| compound | space group | functional | remark | ΔH_mix relative to K₂TeO₃ (P3̄) and Na₂TeO₃ (P3̄) [meV atom⁻¹] |
|---|---|---|---|---|
| NaK₃Te₂O₆ | P3̄ | DFT (LDA) | doubtful: it includes the strain energy of another functional's geometry | 3.697 |